Computed values

| Compound | Case | Theory | Remark | Result |
|---|---|---|---|---|
| gaseous RhF5⁻ | doublet, anion of: rhodium pentafluoride | r2SCAN-D4//ωB97X-D3(BJ) | - | electronic energy of the quartet relative to the doublet 0.35 eV |
| gas-phase dissociation Te(SMe)2⁻ → Te(SMe) + SMe⁻ | - | ωB97M-V//ωB97X-D3(BJ) | not checked against measurements | dissociation energy at 0 K 1.32 eV |
| tetragonal perovskite O3PbTi | As_i defect | r2SCAN with HSE06 band edges | a lower state may be missing | zero phonon line (hole capture at charge -1) 1.86 eV; relaxation energy (hole capture at charge -1) 0.65 eV; mean phonon energy (hole capture at charge -1) 44 meV; lower bound on the Huang Rhys factor (hole capture at charge -1) 14.9; classical barrier to nonradiative capture (hole capture at charge -1) 0.56 eV; emission width at 300 K (hole capture at charge -1) 0.48 eV |
| Al(CH3)3Br* → Al(CH3)2Br* + CH3* on Al-terminated Al3Ta(110) | - | r2SCAN+rVV10//rev-vdW-DF2 | the same calculation in rev-vdW-DF2 missed its lab check | activation barrier from the adsorbed reactant 0.44 eV |